Calculated properties

When IrNb4Ti5 (#123) is calculated with PBEsol (remark: without LO-TO splitting), the ω_max(Γ) is 292 1/cm.

When C2CaCoOs (#119) is calculated with HISS (remark: without LO-TO splitting), the ω_max(Γ) is 656 1/cm.